First-principles data

Mo adatom on pseudomorphic 2 ML Rh/Cu(111) / r²SCAN+rVV10 (remark: not checked against measurements; the search for paths was incomplete; the adatom is metastable, as it's lower once it enters or rearranges the surface; it may sink or react before it hops; a saddle lies slightly off the traced path; a lower route may have been missed; the adatom is partly embedded, or the surface buckles under it; probably depends on the cell's size; the slab's magnetism may be an artefact; the added element's arrangement is assumed) / hopping diffusion barrier in the easiest direction: 0.437 eV / hopping diffusion barrier in the second easiest direction: 0.790 eV
one adsorbed Y atom on the bare (10-10) surface of GaN / r²SCAN+rVV10 (remark: this method missed its lab check on barriers; the adatom is metastable, as it's lower once it enters or rearranges the surface) / hopping diffusion barrier in the easiest direction: 0.877 eV / hopping diffusion barrier in the second easiest direction: 2.892 eV
single Au adatom on Ag(111) with both in-plane lattice constants reduced by 1.5% / DFT-PBEsol (remark: not checked against measurements) / hopping diffusion barrier in the easiest direction: 0.079 eV
isolated Zn adatom on fully H-terminated diamond(111), one H per top C atom / r²SCAN+rVV10 (remark: this method missed its lab check on barriers; a barrier under about 0.01 eV isn't resolved) / hopping diffusion barrier in the easiest direction: 0.002 eV
a single Ag adatom on Ir(111) under 1.5% of biaxial compression / r²SCAN+rVV10 (remark: not checked against measurements) / hopping diffusion barrier in the easiest direction: 0.103 eV
single Ir adatom on bare C54-TiSi2(001) / RPBE (remark: the same calculation in r2SCAN+rVV10 missed its lab check on barriers; the adatom is metastable, as it's lower once it enters or rearranges the surface; it may sink or react before it hops; the thin slab distorts; the surface is metastable, as it has a lower form) / hopping diffusion barrier in the easiest direction: 0.588 eV
isolated Fe atom on Ru(0001) precovered with 1 ML of fcc-site H / r²SCAN+rVV10 (remark: this method missed its lab check on barriers) / hopping diffusion barrier in the easiest direction: 0.483 eV
single cobalt adatom on cobalt (0001) with a quarter-monolayer chlorine coverage / r²SCAN+rVV10 (remark: not checked against measurements; the adatom is metastable, as it's lower once it enters or rearranges the surface; it may sink or react before it hops; the added element's arrangement is assumed) / hopping diffusion barrier in the easiest direction: 0.219 eV
Co adatom on pseudomorphic 2 ML W/Mo(110) / r²SCAN+rVV10 (remark: not checked against measurements; functionals disagree on its spin; the added element's arrangement is assumed) / hopping diffusion barrier in the easiest direction: 0.555 eV
single Cu adatom on a (1×1) Cu monolayer on Pt(111) / r²SCAN+rVV10 (remark: not checked against measurements; the program warned about an electronic state; the added element's arrangement is assumed) / hopping diffusion barrier in the easiest direction: 0.053 eV / barrier for exchange with a surface atom: 0.232 eV
a single Ni adatom on Pd(100) / r²SCAN+rVV10 (remark: this method missed its lab check on barriers; the slab's magnetism may be an artefact) / hopping diffusion barrier in the easiest direction: 0.875 eV / barrier for exchange with a surface atom: 0.709 eV
lone O ad-atom on V(110) / r²SCAN+rVV10 (remark: this method missed its lab check on barriers; the slab's magnetism may be an artefact) / hopping diffusion barrier in the easiest direction: 0.571 eV
a single Co adatom on Ti(0001) under 1.5% of biaxial tension / r²SCAN+rVV10 (remark: not checked against measurements; the adatom is metastable, as it's lower once it enters or rearranges the surface; functionals disagree on its spin) / hopping diffusion barrier in the easiest direction: 0.124 eV
single Na_ad on bare, dimerized Si(100) (buckled, p(2×2)) / HSE06//r²SCAN+rVV10 (remark: the same calculation in r2SCAN+rVV10 missed its lab check on barriers; probably depends on the cell's size) / hopping diffusion barrier in the easiest direction: 0.165 eV
lone S ad-atom on W(100) / RPBE (remark: the same calculation in r2SCAN+rVV10 missed its lab check on barriers) / hopping diffusion barrier in the easiest direction: 0.549 eV / hopping diffusion barrier in the second easiest direction: 0.638 eV
lone Ni ad-atom on Au(111) / DFT-PBEsol (remark: the same calculation in r2SCAN+rVV10 missed its lab check on barriers) / hopping diffusion barrier in the easiest direction: 0.155 eV / barrier for exchange with a surface atom: 0.927 eV